Crystal; Symmetry; Case; Functional; Result
CsKCd₂Sb₂; P3̄m1; (112̄0)-oriented surface, 9.6 Å slab; HISS; calculated VBM–CBM gap 1.58 eV
hafnium disilicide; -; (0001) surface slab, film thickness ~11 Å; DFT-PBEsol; "a 4.907 angstrom; b 8.499 angstrom; average distance from each atom to its closest neighbor 2.605 angstrom; distance between the outermost atomic planes 9.079 angstrom"
Sr₂OSe; Cmcm; -; SevenNet-l3i5 (machine-learned potential); V/N 26.1 Å^3/atom
Nb₈V₂Mo; -; (100) surface slab, approximately 8 Å thick, indexed in the ordered unit cell, with W on the outermost V sites; BLYP; calculated VBM–CBM gap 0.00 eV